Calculations on Ca3Al3Ge2NbO14 (space group #150) with DFT-r2SCAN yield a mean atomic volume of 12 Å³ per atom.